Computed values

1. amorphous WO3 with 4.1 OH per nm² (a model of tungsten's native oxide), carrying the product of O-H* + Ru(cymene)(chd) → O-Ru(chd)(cymene·H)*, reaction Ru(chd)(cymene·H)* + H2 → RuH(chd)* + cymene·H2 (with further changes of bonds), 1.46 nm² cell, gas at 10 Pa: transition-state theory on rev-vdW-DF2//r2SCAN+rVV10 (remark: not checked against measurements; a lower path may exist; one patch of a glass that a learned potential made; other bonds change too) log10 of the net rate per site in s⁻¹, ignoring competing reactions (150 °C) -8.3, log10 of the net rate per site in s⁻¹, ignoring competing reactions (250 °C) -5.9, log10 of the net rate per site in s⁻¹, ignoring competing reactions (350 °C) -4.3, log10 of the net rate per site in s⁻¹, ignoring competing reactions (450 °C) -3.1
2. (2×1)-reconstructed Si(100) with each dimer capped by one NH2 and one H (NH2 groups all on the same side of the row), reaction Si-H* + Hf(MeCp)2Me(OMe) → Si-Hf(MeCp)2(OMe)* + CH4 (Hf(MeCp)2Me(OMe) = methoxo(methyl)bis(methylcyclopentadienyl)hafnium), 1.18 nm² cell, gas at 10 Pa: transition-state theory on rev-vdW-DF2//r2SCAN+rVV10 (remark: this method missed its lab check on sticking probabilities; crowded by its periodic images; with estimated vibrations) log10 of the net rate per site in s⁻¹, ignoring competing reactions (150 °C) -12.9, log10 of the net rate per site in s⁻¹, ignoring competing reactions (250 °C) -11.3, log10 of the net rate per site in s⁻¹, ignoring competing reactions (350 °C) -10.1, log10 of the net rate per site in s⁻¹, ignoring competing reactions (450 °C) -9.3
3. a-HfO2 slab with 6.7 surface OH per nm², reaction O-H* + Hf(NO3)4 → O-Hf(NO3)3* + HNO3 at a full inhibitor layer of acetic acid (bound by AcOH + OH* → C2H3O2* + H2O; 6.7 per nm²), less one molecule per cell,, 1.19 nm² cell, gas at 10 Pa: transition-state theory on rev-vdW-DF2//r2SCAN+rVV10 (remark: not checked against measurements; a surface atom is drawn up, over an unknown barrier; from a constrained structure, not a true saddle; one patch of a glass that a learned potential made; with estimated vibrations) log10 of the net rate per site in s⁻¹, ignoring competing reactions (150 °C) -3.3, log10 of the net rate per site in s⁻¹, ignoring competing reactions (250 °C) -3.4, log10 of the net rate per site in s⁻¹, ignoring competing reactions (350 °C) -3.4
4. a-TiO2 slab with 4.1 surface OH per nm², reaction Ru(acac)2(CO)2 → Ru(acac)2(CO)* + CO (Ru(acac)2(CO)2 = bis(acetylacetonato)dicarbonylruthenium), 1.46 nm² cell, gas at 10 Pa: transition-state theory on r2SCAN+rVV10 (remark: this method missed its lab check on sticking probabilities; a lower, reacted state exists; one patch of a glass that a learned potential made; with estimated vibrations) log10 of the net rate per site in s⁻¹, ignoring competing reactions (150 °C) -6.9, log10 of the net rate per site in s⁻¹, ignoring competing reactions (250 °C) -6.2, log10 of the net rate per site in s⁻¹, ignoring competing reactions (350 °C) -5.7, log10 of the net rate per site in s⁻¹, ignoring competing reactions (450 °C) -5.3